According to DFT-r2SCAN, BaSrRu4As4 in P4/mmm, No. 123 has an atomic volume of 20.7 Å³ per atom.
At the derived from HSE06, and from the study of self-trapping (r2SCAN+rVV10, with the carrier's self-interaction removed) level, K3SbO4 in P-1, No. 2 shows a calculated band gap minus the self-trapped hole level depth of 1.67 eV.
At the DFT-r2SCAN level, Fe3Pd in P4/mmm, No. 123 shows a modulus of elasticity in shear of 61 GPa and a Young's modulus E of 163 GPa.
According to DFT-r2SCAN, NiGaSi in F-43m, No. 216 has a modulus of elasticity in shear of 52 GPa and a Young's modulus E of 139 GPa.
According to DFT-r2SCAN, Ta6Au5C4 in R-3m has an atomic volume of 14.4 Å³ per atom.
According to r2SCAN+rVV10, Sr3As2O in P4/mbm, No. 127 has an atomic volume of 23.9 Å³ per atom.
According to DFT-r2SCAN, NaBa3Cu5Ag in P2_1/m, No. 11 has an atomic volume of 26.7 Å³ per atom.
At the DFT-r2SCAN level, Pd3Hg7 in Im-3m shows a modulus of elasticity in shear of 8 GPa and a Young's modulus E of 22 GPa.